[r2SCAN+U] MgO14P4V3 in P2_1/c: Bader partial charge averaged over Mg sites = 1.81 e, Bader partial charge averaged over V sites = 1.58 e, Bader partial charge averaged over P sites = 3.88 e, Bader partial charge averaged over O sites = -1.58 e
[r2SCAN] Ca4SnAs in P4/mmm: Bader partial charge averaged over Ca sites = 1.32 e, Bader partial charge averaged over Sn sites = -2.85 e, Bader partial charge averaged over As sites = -2.43 e
[r2SCAN] Ag2MgZn3 in Fmmm: Bader partial charge averaged over Mg sites = 1.56 e, Bader partial charge averaged over Ag sites = -0.52 e, Bader partial charge averaged over Zn sites = -0.17 e
[r2SCAN+rVV10] CsSnPS4 in Pnma: Bader partial charge averaged over Cs sites = 0.83 e, Bader partial charge averaged over Sn sites = 1.14 e, Bader partial charge averaged over P sites = 1.63 e, Bader partial charge averaged over S sites = -0.90 e
[r2SCAN] MgScO(BO3) in Pnma: Bader partial charge averaged over Mg sites = 1.77 e, Bader partial charge averaged over Sc sites = 2.10 e, Bader partial charge averaged over B sites = 2.41 e, Bader partial charge averaged over O sites = -1.57 e
[r2SCAN] TcAlGe in I4mm: Bader partial charge averaged over Tc sites = -1.41 e, Bader partial charge averaged over Al sites = 1.90 e, Bader partial charge averaged over Ge sites = -0.49 e
[r2SCAN] CoFePt in P6_3/mmc: Bader partial charge averaged over Fe sites = 0.63 e, Bader partial charge averaged over Co sites = 0.22 e, Bader partial charge averaged over Pt sites = -0.85 e
[r2SCAN] Cu16Mg6Si7 in Fm-3m: Bader partial charge averaged over Mg sites = 1.59 e, Bader partial charge averaged over Cu sites = -0.43 e, Bader partial charge averaged over Si sites = -0.38 e
[r2SCAN+rVV10] Ag3CsSe2 in C2/m: Bader partial charge averaged over Cs sites = 0.78 e, Bader partial charge averaged over Ag sites = 0.24 e, Bader partial charge averaged over Se sites = -0.74 e
[r2SCAN+rVV10] BF7Sn2 in Pnma: Bader partial charge averaged over Sn sites = 1.65 e, Bader partial charge averaged over B sites = 2.52 e, Bader partial charge averaged over F sites = -0.83 e
[r2SCAN] LaPd2Si in Cmcm: Bader partial charge averaged over La sites = 1.59 e, Bader partial charge averaged over Pd sites = -0.93 e, Bader partial charge averaged over Si sites = 0.27 e
[r2SCAN] Mo14TiV in Cmmm: Bader partial charge averaged over Ti sites = 1.20 e, Bader partial charge averaged over V sites = 0.71 e, Bader partial charge averaged over Mo sites = -0.14 e